Calculated properties

Task: estimate the r2SCAN result for an O atom (bonded to 2 In and 1 Ga; 3.74 Å from the defect) at interstitial H (charge -1; as H on metal; nearest metals Ga at 1.7 Å, In at 2.0 Å, Ga at 3.3 Å, In at 3.3 Å and In at 3.4 Å) in In-Ga-O in the amorphous phase (In:Ga at. ratio 1:1) (remark: not checked against measurements; a learned potential made the glass; usually not the lowest form at this charge; without the cell's charged background, about 0.2 eV higher per unit of positive charge; with the core hole its sign may differ).
Answer: initial-state O 1s binding-energy shift (relative to its element's mean in the defect-free film) -0.51 eV and initial-state O 1s binding-energy shift (relative to the same atom without the defect) -0.10 eV

Q: What does r²SCAN ΔSCF on r²SCAN+rVV10 geometries give for a Cl atom (bonded to Si, and to Mo of the surface) of intact adsorbed SiMe3Cl on 0.5 ML O(3-fold hollow)/Mo(110)-(2×1) (adsorbate coverage of 0.89 per nm²) (remark: its lab check passed, but had no case like this; at best metastable, as a reacted form is lower)?
A: The core-level Cl 2p3/2 binding energy (from the Fermi level, calibrated to one measured line) is 199.75 eV.

Task: estimate the r²SCAN+rVV10 result for single Pd atom on freestanding pristine monolayer 1T-TiS₂ (adsorption configuration, supercell of 48 atoms excluding the adatom).
Answer: work function (on the atom's side) 5.65 eV

Q: What does r²SCAN+rVV10 give for CO₂ adsorbate on a bare m-HfO₂(1̄11) slab (molecularly adsorbed at 0.76 per nm²)?
A: The deformation energy of the surface is 1.89 eV, the deformation energy of the adsorbate is 2.75 eV, the interaction energy of the deformed adsorbate and surface is -6.08 eV, the nonlocal dispersion term of the adsorption energy is -0.28 eV, the zero-point energy change on adsorption is 0.08 eV and the highest harmonic wavenumber of the adsorbate is 1570 cm-1.

Q: What does ωB97M-V//ωB97X-D3(BJ) give for electron-impact ion-pair formation from gas-phase GaClI₂ giving GaClI⁺ and I⁻ (remark: not checked against measurements)?
A: The thermochemical threshold energy at 0 K is 7.54 eV.

Q: What does transition-state theory on rev-vdW-DF2//r²SCAN+rVV10 give for the reaction [C2H2N3]* + Mo(CO)6 → [C2H2N3]Mo(CO)5* + CO at a full inhibitor layer of 1,2,4-triazole (bound by triazole + OH* → C2H2N3* + H2O; 3.4 per nm²), less one molecule per cell, on amorphous SiO₂ with 4.1 OH/nm² (in-plane cell area 1.45 nm², pressure of the gas 10 Pa) (remark: not checked against measurements; one patch of a glass that a learned potential made; the slab has a lower form; with estimated vibrations)?
A: The Arrhenius activation energy of desorption of the gaseous product (250 °C) is 0.20 eV and the log10 of the rate constant of desorption of the gaseous product in s⁻¹ (250 °C) is 11.6.

Q: What does rev-vdW-DF2 give for CF2O adsorbed on W(110) (remark: this method missed its lab check; some starts fell apart, so it may be short-lived)?
A: The adsorption energy (negative if bound) is -1.32 eV and the formation energy (against H2O(g), CH4(g), HF(g) and H2(g)) is 1.44 eV.

Task: estimate the PBE0-D3(BJ) result for the gas-phase reaction Si(iPr)(OMe)3 → Si(OMe)3 + iPr.
Answer: bond dissociation enthalpy at 298 K 353.4 kJ/mol and reaction entropy at 298 K and 1 bar 199 J/(mol K)

Q: What does LAK on r²SCAN geometries give for an In atom (neighbours O at 2.05, 2.16, 2.18, 2.29 and 2.38 Å; nearest metal Zn at 3.13 Å; 2.13 Å from the defect) at an O vacancy (charge +1; the missing O was bonded to 4 In; nearest metals In at 1.9 Å, In at 2.1 Å, In at 2.1 Å, In at 2.5 Å and Zn at 3.2 Å) in amorphous In-Ga-Zn-O (In:Ga:Zn = 5:1:3) (remark: a learned potential made the glass; the structure isn't a minimum in HSE06; it may ionize in a larger cell; this form is never the stable one in HSE06)?
A: The net s spin on the atom (in its PAW sphere) is 0.032 electrons, the net p spin on the atom (in its PAW sphere) is 0.020 electrons and the net d spin on the atom (in its PAW sphere) is 0.006 electrons.

Q: What does r²SCAN+rVV10//rev-vdW-DF2 give for the decomposition Si₃H₈* → SiH₃SiH₂SiH₂* + H* over Si-terminated IrSi(011), indexed with b < a < c (remark: the same calculation in rev-vdW-DF2 missed its lab check; it probably has a faster way to split; no saddle was found on the path; the top lies below the separated reactants or products)?
A: The energy of the proposed path's top above the adsorbed reactant is -0.04 eV and the energy of the proposed path's top relative to the gas-phase reactant is -0.74 eV.

Task: estimate the r2SCAN result for Al(Ce) in ceria (CeO₂).
Answer: distance from the Al atom to its nearest neighbour, O (charge -1) 1.82 Å and displacement of the Al atom from the lattice site (charge -1) 0.77 Å

Q: What does rev-vdW-DF2 give for SiH₃F* on Si-terminated TiSi₂(021) (C49 phase, cell with a < c < b)?
A: The zero-point energy change on adsorption is 0.02 eV, the net Bader charge on the adsorbate is -0.14 e, the work function change on adsorption (one adsorbate per 1.36 nm²) is 0.17 eV and the highest harmonic wavenumber of the adsorbate is 2203 cm-1.

Q: What does r2SCAN give for Gd(Ga) in alpha-Ga₂O₃?
A: The Bader charge of the Gd atom (defect charge 0) is 2.17 e.

Q: What does a collision-limit estimate on r²SCAN-D4//PBE0-D3(BJ) give for the gas-phase reaction IrCp(C2H4)(CO) → IrCp(C2H4) + CO (remark: not checked against measurements)?
A: The log10 of an upper bound on the high-pressure rate constant in s⁻¹ (200 °C) is -12.9, the log10 of an upper bound on the high-pressure rate constant in s⁻¹ (300 °C) is -7.5 and the log10 of an upper bound on the high-pressure rate constant in s⁻¹ (400 °C) is -3.7.

Q: What does RPBE//rev-vdW-DF2 give for the reaction MoOCl2* → MoCl2* + O* on Mo/N-terminated β-Mo2N(001)?
A: The activation barrier from the adsorbed reactant is 0.95 eV.

Task: estimate the r²SCAN + Boltzmann transport with a constant mean free path result for CsCl-type AlOs (r²SCAN geometry) (remark: this method missed its lab check).
Answer: apparent carrier density from the size of the mean Hall coefficient at 295 K 4.72 ×10²² cm⁻³ and Hall mobility at 295 K per nm of mean free path 2.37 cm²/(V s)

Task: estimate the r²SCAN (VASP) result for Pd on Au's site at the coherent twin boundary on (111) in Au (Fm-3m) (relative to its site in the bulk) (remark: not checked against measurements).
Answer: site energy (0.0 Å from the fault's middle, in hexagonal stacking) 0.037 eV, site energy (2.4 Å from the fault's middle, in cubic stacking) 0.020 eV and site energy (4.8 Å from the fault's middle, in cubic stacking) 0.004 eV

Task: estimate the LDA result for wurtzite AlN containing 16.7 at.% yttrium relative to total cations (film orientation (0001), biaxial strain +3%, one Al₄₀Y₈N₄₈ SQS, switching path: uniform, via layered hexagonal) (remark: the same calculation in r2SCAN+rVV10 missed its lab check; real films switch at far lower fields).
Answer: intrinsic coercive field from the path's steepest slope (forward) 19.3 MV/cm and intrinsic coercive field from the path's steepest slope (backward) 19.2 MV/cm

Task: estimate the r2SCAN result for an O atom (bonded to 1 In, 1 Ga and 1 Zn; 3.03 Å from the defect) at interstitial H (charge +1; as a hydroxyl; nearest metals Zn at 2.4 Å, Zn at 2.4 Å, In at 2.5 Å, Zn at 2.8 Å and In at 2.9 Å) in amorphous In-Ga-Zn-O (In:Ga:Zn = 5:1:6) (remark: not checked against measurements; a learned potential made the glass; without the cell's charged background, about 0.2 eV higher per unit of positive charge; with the core hole its sign may differ).
Answer: initial-state O 1s binding-energy shift (relative to its element's mean in the defect-free film) 0.06 eV and initial-state O 1s binding-energy shift (relative to the same atom without the defect) 0.15 eV

Task: estimate the r²SCAN+rVV10//rev-vdW-DF2 result for SiHSiH adsorbed on the Rh(111) surface (remark: the same calculation in rev-vdW-DF2 missed its lab check; some starts fell apart, so it may be short-lived; the slab's lower magnetic state isn't used).
Answer: formation energy (against SiH4(g) and H2(g)) -3.51 eV

Q: What does PBEsol give for the Σ29 (520)[001] symmetric tilt grain boundary in rock-salt TiN (remark: not checked against measurements)?
A: The work of separation is 2.24 J/m².

Task: estimate the r²SCAN with semicore states result for an O atom (bonded to 2 In and 1 Zn at 1.87 to 2.21 Å) in InGaZnO₄ (amorphous, quench rate = 270 K/ps) (quenched, defect-free, sample ID 1) (remark: such values missed their lab check; a learned potential made the glass).
Answer: quadrupole coupling C_Q of ¹⁷O 6.18 MHz

Q: What does r²SCAN with semicore states give for a Zn atom (bonded to 4 O at 1.89 to 2.09 Å) in amorphous In-Ga-Zn-O (In:Ga:Zn = 1:2:1) (quenched, defect-free, sample ID 3) (remark: such values missed their lab check; a learned potential made the glass)?
A: The quadrupole coupling C_Q of ⁶⁷Zn is -20.5 MHz.

Task: estimate the r²SCAN+rVV10 on r²SCAN geometries result for interstitial Cu in amorphous SrTiO₃ (ground-state site in each structural model, averaged over models) (remark: not checked against measurements; a learned potential made the glass).
Answer: transition level above valence band (+2/+1) 1.46 eV

Task: estimate the HISS result for a single oxygen vacancy with an added NH unit near the amorphous Al₂O₃/amorphous InGaZnO₄ heterointerface (0.2 Å from interface 1 on the amorphous InGaZnO₄ side) (remark: one site in one model; the passivant doesn't stay bonded at the defect; includes a wider rearrangement of the stack; an unsure charge correction; the same calculation in HSE06 missed its lab check).
Answer: transition level above valence band of amorphous InGaZnO4 (+4/+3) 1.81 eV and transition level above valence band of amorphous InGaZnO4 (+3/0) 2.38 eV

Q: What does PBE0-D3(BJ)//ωB97X-D3(BJ) give for the gas-phase dissociative electron attachment e⁻ + SiFClBr → SiClBr⁻ + F (remark: not checked against measurements)?
A: The thermochemical threshold energy at 0 K is 3.20 eV.

Task: estimate the r2SCAN result for CsCl-type PdLu (r²SCAN geometry).
Answer: ballistic conductance per area (across the (001) plane) 0.796 ×10¹⁵ S/m², ballistic conductance per area (across the (110) plane) 0.898 ×10¹⁵ S/m² and ballistic conductance per area (across the (111) plane) 0.940 ×10¹⁵ S/m²

Q: What does RPBE + dilute-defect thermodynamics give for ZrSi (Cmcm) (Si excess of 0.2 at.%) (remark: the same calculation in r2SCAN missed its lab check on diffusion in compounds; a lower path may exist)?
A: The effective activation energy at 300 °C of diffusion by the Zr interstitial, formation plus migration (along b) is 10.64 eV.

Task: estimate the r²SCAN with HSE06 band edges result for interstitial Fe in C (Fd-3m) (remark: a lower state may be missing).
Answer: zero phonon line (hole capture at charge -1) 3.52 eV, relaxation energy (hole capture at charge -1) 0.12 eV, mean phonon energy (hole capture at charge -1) 108 meV, lower bound on the Huang Rhys factor (hole capture at charge -1) 1.1, classical barrier to nonradiative capture (hole capture at charge -1) 24.53 eV and emission width at 300 K (hole capture at charge -1) 0.27 eV

Task: estimate the rev-vdW-DF2//r²SCAN+rVV10 result for the reaction [C2H4S2]H* + MoO2Cl2 → [C2H4S2]MoO2Cl* + HCl at a full inhibitor layer of 1,2-ethanedithiol (bound by ethanedithiol + NH2* → C2H5S2* + NH3; 3.4 per nm²) on amorphous Si₃N₄ with 4.3×10¹⁴ cm⁻² NH₂ and 4.3×10¹⁴ cm⁻² NH (simulation cell cross-section 1.16 nm²) (remark: not checked against measurements; its edge-sharing tetrahedra may be unusually reactive; one patch of a glass that a learned potential made; the reference layer relaxed to a lower form; the slab has a lower form).
Answer: transition-state energy (relative to the separated reactants) 0.29 eV, activation barrier (from the adsorbed state) 0.83 eV, reaction energy (from the separated reactants to the adsorbed products) -0.31 eV and reaction energy (from the separated reactants to the separated products) 0.01 eV

Task: estimate the PBEsol result for B-doped anatase TiO₂ with 2 B substituting for Ti and 1 oxygen vacancy per 16 formula units (lowest in energy of the arrangements tried, relaxed to σij = 0, P1̄ space group, ideal anatase frame with a ≤ b, one domain, fixed-strain response at 0 K) (remark: the same calculation in r2SCAN+rVV10 missed its lab check).
Answer: permittivity between fields of ±1 MV/cm (along a) 41.3, polarization induced by 1 MV/cm (along a) 3.57 μC/cm² and energy density stored at 1 MV/cm (along a) 1.78 J/cm³

Q: What does LAK on r²SCAN geometries give for an O atom (bonded to 1 Ga and 2 Zn; 1.92 Å from the defect) at interstitial H (charge -1; as a hydroxyl; nearest metals Zn at 2.4 Å, Zn at 2.5 Å, Ga at 2.8 Å, Ga at 2.9 Å and Zn at 2.9 Å) in amorphous In-Ga-Zn oxide (In:Ga:Zn = 1:3:6) (remark: such values missed their lab check; a learned potential made the glass; it may ionize in a larger cell; metals trap two of the electrons, and in HSE06 such forms are almost never as stable as charge +1)?
A: The quadrupole coupling C_Q of ¹⁷O is 3.61 MHz.